DFT results

Calculations on AgK2OBr (P4/mmm) with MACE-MPA-0 (machine-learned potential) yield a lowest optical phonon frequency at Γ (imaginary shown as negative) of 50.14 1/cm.

Calculations on MoVTa10 (C2/m) with PET-OMat-S (machine-learned potential) yield a lowest optical phonon frequency at Γ (imaginary shown as negative) of 77.38 1/cm.

Calculations on Pd3Se2 (R32) (at 7.5 GPa) with HSE06 yield a lowest optical phonon frequency at Γ (imaginary shown as negative) of 126.1 1/cm.

Calculations on NiCoZr2 (P21/m) (under 12 GPa) with PBEsol yield a lowest optical phonon frequency at Γ (imaginary shown as negative) of 101.3 1/cm.

Calculations on Al5P3BiSb (R3m) ([1-100]–[0001] shear strain: +3.6%) with PBEsol yield a lowest optical phonon frequency at Γ (imaginary shown as negative) of 29.36 1/cm.

Calculations on L12 PdCu3 (Pm-3m) (at 4.5 GPa) with PBEsol yield a lowest optical phonon frequency at Γ (imaginary shown as negative) of 159.8 1/cm.

Calculations on Ta6As5P (P-62m) with HSE06 yield a lowest optical phonon frequency at Γ (imaginary shown as negative) of 118.1 1/cm.

With HSE06, we obtain for CuMo3 (P2/m) (with the lattice vectors of Mo3Ag) a lowest optical phonon frequency at Γ (imaginary shown as negative) of 54.16 1/cm.

Calculations on Sn2Zn3CdO8 (R-3m) with PBEsol yield a lowest optical phonon frequency at Γ (imaginary shown as negative) of 82.55 1/cm.

Calculations on TaWC2 (Pmm2) with r2SCAN yield a lowest optical phonon frequency at Γ (imaginary shown as negative) of 146.7 1/cm.

With SevenNet-0 (machine-learned potential), we obtain for InZnSr4 (P4/mmm) (uniaxial [001] strain of -1.2%) a lowest optical phonon frequency at Γ (imaginary shown as negative) of 22.43 1/cm.

Calculations on Sn2Cd2P3Sb (C2) with PBEsol yield a lowest optical phonon frequency at Γ (imaginary shown as negative) of 46.81 1/cm.

Calculations on Fe2Sr2OS2Cl2 (I4/mmm) with HSE06 yield a lowest optical phonon frequency at Γ (imaginary shown as negative) of 62.05 1/cm.

Calculations on CoAgSn2 (P-3m1) with HSE06 yield a lowest optical phonon frequency at Γ (imaginary shown as negative) of 103.3 1/cm.

With PET-MAD-S 1.6 (machine-learned potential), we obtain for MgBaAsBr (P4/nmm) a lowest optical phonon frequency at Γ (imaginary shown as negative) of 42.01 1/cm.

With PBEsol, we obtain for Al6PAs2Sb3 (P3m1) (-1.5% (0001) biaxial strain) a lowest optical phonon frequency at Γ (imaginary shown as negative) of 33.42 1/cm, a lattice thermal conductivity at room temperature, averaged over x, y and z of 16.63 W/m-K, a lattice thermal conductivity perpendicular to the c axis at room temperature of 19.65 W/m-K and an average κ_L at room temperature (isotopically pure) of 16.77 W/m-K.

With LDA, we obtain for NaGeP (R3m) a lowest optical phonon frequency at Γ (imaginary shown as negative) of 110.1 1/cm.

With PBEsol, we obtain for IrRbS2 (R-3m) a lowest optical phonon frequency at Γ (imaginary shown as negative) of 79.10 1/cm, an average ε_∞ of 9.244 and a directionally averaged long-wavelength refractive index of 3.040.

Calculations on NiHfSrAs2 (I-4m2) with r2SCAN yield a lowest optical phonon frequency at Γ (imaginary shown as negative) of 77.07 1/cm.

With PET-MAD-S 1.6 (machine-learned potential), we obtain for Ge4SnSSe4 (R3m) (+0.75% uniaxial strain along [1-100]) a lowest optical phonon frequency at Γ (imaginary shown as negative) of 36.45 1/cm.

With rVV10, we obtain for GaCl2I (C2/m) a lowest optical phonon frequency at Γ (imaginary shown as negative) of 36.56 1/cm.

With r2SCAN, we obtain for InSc2YN4 (Cmmm) a lowest optical phonon frequency at Γ (imaginary shown as negative) of 127.3 1/cm.

Calculations on Mn6InGaC2 (Fm-3m) (+2% uniaxial strain along [001], other dimensions held) with r2SCAN yield a lowest optical phonon frequency at Γ (imaginary shown as negative) of 97.13 1/cm.

With vdW-DF2, we obtain for KHBr2 (R-3m) (with the lattice vectors of KHCl2) a lowest optical phonon frequency at Γ (imaginary shown as negative) of 76.79 1/cm.